DFT-PBEsol gives Mn2Pt3Al (P4mm) (on the lattice of Mn2Au3Al) a mean NN distance of 2.642 angstrom and an average of the 10 shortest interatomic distances from the Pt site of 2.784 angstrom.
DFT-r2SCAN gives In₆CuSb₂ (P6̄2m, #189) (P-62m order with 42% unlike pairs) a formation enthalpy of 0.08 eV/atom.
SOGGA predicts that AuNi₆Rh (P4/mmm, #123) (remark: doubtful: it includes the strain energy of another functional's geometry) has a formation enthalpy of 0.05 eV/atom.
DFT (LDA) gives hcp Fe (P63/mmc) (+2.4% shear strain between [11-20] and [1-100]) a density of states N(E) averaged over approximately E_F ± 0.2 eV of 1.120 states/eV per atom, an average Fermi velocity of 3.849 10⁵ m/s, a strain energy of 3.662 meV atom⁻¹ and a shear stress of 5.505 GPa.
Experiment gives CdSe (wurtzite, P63mc) a band gap of 1.73 eV. DFT-HSE06 gives CdSe (Fm-3m) (remark: doubtful) a theoretical direct band gap of 1.796 eV.
DFT-r2SCAN predicts that Cu₃Ru₂ (R3̄m, #166) has an elastic modulus C33 of 334.7 GPa, an elastic modulus C44 of 69.69 GPa, a ν_VRH of 0.314, a v_L (polycrystal) of 5.596 km s⁻¹, a shear sound speed (polycrystalline) of 2.917 km s⁻¹ and a Debye temperature Θ_D from the average sound velocity of 417.6 K.
DFT-r2SCAN gives BiZnBaH (P3m1, #156) a min. optical phonon freq. at Γ (imag. as negative) of 84.01 cm^-1.
DFT-r2SCAN gives GaAgOS (P2₁/c, #14) an electron band mass of 0.31 mₑ.
DFT-r2SCAN predicts that In₂Y₃N₅ (Immm, #71) has a theoretical direct band gap of 1.263 eV.
HSEsol predicts that Sn₂CdZn₃O₆ (P4mm, #99) has a theoretical direct band gap of 2.059 eV.
DFT-PBEsol predicts that HgCdS₂ (Pna2₁, #33) (+1.5% biaxial strain in the (001) plane) has a strain energy of 3.313 meV atom⁻¹ and an average in-plane normal stress (+ tensile, − compressive) of 1.409 GPa.
PET-OMat-S (machine-learned potential) predicts that Mg₄Au₃ (I4/mmm, #139) (remark: without LO-TO splitting) has a highest phonon wavenumber at q = 0 (without LO–TO splitting) of 302 cm^-1.
DFT-r2SCAN predicts that Ir₂Ru₃Si₅ (C2/m, #12) has a calculated density of 10.73 g cm⁻³, a mean NN distance of 2.454 angstrom, a unit cell dimension a of 13.20 angstrom, a unit-cell parameter b of 4.057 angstrom, a c-axis length of 5.097 angstrom and a ∠(a, c) of the conventional cell of 110.2 °.
DFT-PBEsol gives MoTi₄GeSi₂ (Imm2, #44) (-2.4% biaxial strain in the (001) plane) an average volume per atom of 14.4 Å3/atom.
DFT-r2SCAN predicts that Pb4Hg2Se5Te (P-3m1) has a density of states N(E) averaged over approximately E_F ± 0.4 eV of 0.191 states/eV per atom, an elastic modulus C11 of 70.60 GPa, an elastic modulus C12 of 49.97 GPa, an elastic modulus C13 of 41.36 GPa, an elastic modulus C33 of 76.89 GPa and an elastic modulus C44 of 8.53 GPa.
DFT-r2SCAN predicts that In₂NiIr₂Hf₃Mg (Amm2, #38) has an average volume per atom of 17.9 Å3/atom.
DFT-HSE06 predicts that Ag₂POF₅ (Imm2, #44) (remark: doubtful: two programs disagree under PBEsol) has a hole effective mass m_h* harmonically averaged over directions of 8.590 mₑ.
MS-PBEl gives TaMo7 (P4/mmm) (-1.6% uniaxial strain along [110]) (remark: doubtful) a density of states N(E) averaged over approximately E_F ± 0.2 eV of 0.486 states/eV per atom.
MACE-MPA-0 (machine-learned potential) gives Bi₂NiCu₃Au₂ (Amm2, #38) a formation enthalpy of 0.09 eV/atom.
DFT-r2SCAN predicts that Li₂BaSiO₄ (lithium barium orthosilicate) (I4̄2m, #121) has an electron band mass of 0.52 mₑ.
DFT-PBEsol predicts that BaGe₂ (barium digermanide) (I4/mmm, #139) has a B_0 of 50 GPa.
DFT (LDA) gives IrRbS₂ (P3̄m1, #164) an elastic modulus C13 of 45.17 GPa, an elastic modulus C33 of 127.3 GPa, an elastic modulus C44 of 35.54 GPa, a ν_VRH of 0.278, a v_L (polycrystal) of 4.529 km s⁻¹ and a shear sound speed (polycrystalline) of 2.510 km s⁻¹.
r2SCAN+rVV10 predicts that GeSc₄Se₇ (P3̄m1, #164) (+2.25% uniaxial strain along [11-20]) has a strain energy of 3.301 meV atom⁻¹ and a uniaxial stress σ (positive in tension) of 1.989 GPa.
Measurements on unstrained AgInSe2 (chalcopyrite, I-42d) find a band gap of 1.25 eV. LAK gives AgInSe₂ (silver indium selenide) (P4₂/m, #84) (+1% uniaxial strain along [100], other dimensions held) a theoretical direct band gap of 2.921 eV.
r2SCAN+rVV10 predicts that beta-tin silicon has a density of states N(E) averaged over approximately E_F ± 0.4 eV of 0.335 states/eV per atom and a relative total energy (Pm3̄m phase taken as zero) of -45.22 meV atom⁻¹.
DFT-HSE06 gives PNO (I2₁2₁2₁, #24) an average volume per atom of 12.7 Å3/atom.
GFN1-xTB (tight binding) gives GeSi₅ (P3̄m1, #164) (+1% uniaxial strain along [0001]) (remark: without LO-TO splitting) a highest phonon wavenumber at q = 0 (without LO–TO splitting) of 442 cm^-1.
DFT-HSE06 predicts that TaYMg₂O₆ (R3, #146) (remark: doubtful) has a hole effective mass m_h* harmonically averaged over directions of 3.032 mₑ.
DFT-PBEsol predicts that CuAu5 (C2/m) has a density of states N(E) averaged over approximately E_F ± 0.2 eV of 0.285 states/eV per atom.
DFT-r2SCAN predicts that Cr8Co (I4/mmm) (+4.5% biaxial strain in the (001) plane) (remark: doubtful) has an out-of-plane strain normal to (001) of -1.758 %.
PET-OMat-S (machine-learned potential) gives NbTaTiN₃ (P3m1, #156) an average volume per atom of 10.5 Å3/atom.
DFT-r2SCAN gives La2Pd4Al3Si (P-4m2) (on the lattice of La2Pd4Ga3Si) a B_0 of 110 GPa.